DFT results

compound, space group, functional, result
Y2Ga3Al3(BO3)8, "P1, no. 1", DFT-r2SCAN, minimum B–O interatomic distance 1.36 Å; minimum Al–O interatomic distance 1.87 Å; minimum Ga–O interatomic distance 1.91 Å; minimum Y–O interatomic distance 2.30 Å
C16H20Cl2CuN8O6, "P-1, no. 2", r2SCAN+rVV10, minimum O–H interatomic distance 0.97 Å; minimum C–H interatomic distance 1.08 Å; minimum C–O interatomic distance 1.22 Å; minimum C–N interatomic distance 1.32 Å; minimum Cu–N interatomic distance 1.96 Å; minimum H–Cl interatomic distance 2.22 Å